Calculated properties

When BiSb5Te9 (Cm) is calculated with r²SCAN+D3(BJ), the theoretical bandgap energy is 0.36 eV.
We ran PW91+SOC on a slab model of the (10-10) surface of Zn (approximately 11 Å thick, with In on the outermost Zn sites) and found that its theoretical bandgap energy is 0.00 eV.
We ran GGA-PBE on Ni3 Pt1 Zn2 (C2/m, #12) and found that its theoretical bandgap energy is 0.00 eV.
We ran HSE06@PBE on Br1 Mg2 P1 (11-20) (R3m, #160) (thickness t = 8.5 Å) and found that its theoretical bandgap energy is 1.94 eV.
When Cd2AsCl (R3m) is calculated with HSE, the theoretical bandgap energy is 0.00 eV.
We ran GGA-PBEsol on a slab model of the (110) surface of Au1 Pb1 Y1 (approximately 10 Å thick, with Cd on the outermost Au sites) and found that its theoretical bandgap energy is 0.00 eV.
When Al3 As1 P1 Sb1 (010) (Imm2, #44) (thickness t = 6.2 Å) is calculated with HSE, the theoretical bandgap energy is 0.45 eV.
When C2 Hf2 O1 Ti1 (110) (I4/mmm, #139) (thickness t = 4.5 Å) is calculated with WC, the theoretical bandgap energy is 0.00 eV.